{"compound": "WN2", "space_group": "P6_422", "system": "(10-11) face, 11.9 Å slab", "method": "DFT (r2SCAN)", "ionisation energy [eV]": 4.9}